DFT results

The reaction Zn-O + H2 → Zn-H + H-O of one molecule with one Zn-O bond in amorphous InGaZnO4 (at one 2.05 Å bond picked as typical, with the attacked Zn bonded to 5 O, and the leaving O to 2 In and 2 Zn at angles of 94°, 101° and 118° to the bond, in the product) was studied in r²SCAN+rVV10 (remark: a learned potential made the glass; other bonds change too; reducing the cations instead may be far more favourable), where its Bader charge on Zn at the site of attack equals 1.22 e, its net atomic charge of the leaving O from Bader analysis equals -1.30 e, its Bader charge on the attacking H atom of the molecule equals -0.40 e and its q_Bader(transferred H) equals 0.63 e.